First-principles data

[r2SCAN] Mn2Ge (P63/mmc), -1% biaxial strain in the (0001) plane: out-of-plane strain ε⊥ for the (0001) orientation = 0.223 %